{"compound": "Ba4ZrTi3O12", "space_group": "I4mm", "system": "electrons as charge carriers", "method": "HSE06 with spin–orbit coupling", "600 K Seebeck coefficient when doped to 1e+18 carriers per cubic centimeter [μV K⁻¹]": -610, "600 K Seebeck coefficient when doped to 1e+19 carriers per cubic centimeter [μV K⁻¹]": -413, "600 K Seebeck coefficient when doped to 1e+20 carriers per cubic centimeter [μV K⁻¹]": -227, "600 K Seebeck coefficient when doped to 1e+21 carriers per cubic centimeter [μV K⁻¹]": -104}